* Sc2SeTe(11-20) surface (P-6m2, No. 187), film 7.7 angstroms in thickness: PET-OMat-S (machine-learned potential) surface energy γ 0.69 J/m²
* Hf3Au2CuAl3 (P-62m), (10-10) surface, 11.6 Å film: optPBE-vdW (remark: doubtful: it includes the strain energy of another functional's geometry) surface energy γ 1.85 J/m²
* Co2Nb2Rh(100) surface (P4/mbm, No. 127), film 13.5 angstroms in thickness: rev-vdW-DF2 (remark: doubtful: it includes the strain energy of another functional's geometry) surface energy γ 2.95 J/m²
* Ag2AuGaLa4(10-10) surface (R-3m, No. 166), film 7.6 angstroms in thickness: r2SCAN surface energy γ 0.92 J/m²